Compound; Case; Method; Remark; Core-level Pd 3d5/2 binding energy (from the Fermi level, calibrated to one measured line) [eV]; Core-level Pd 3d5/2 binding-energy shift (relative to the substrate's own line) [eV]
pristine Pd(111); "surface Pd atom (bonded to 9 Pd, and to S of the adsorbate; 0.1 Å above the adsorbate-free surface's top heavy atom; one of 2 alike) beside intact adsorbed EtSH, coverage = 0.95/nm2"; PBEsol ΔSCF on r2SCAN+rVV10 geometries; its lab check passed, but had no case like this; 335.31; 0.23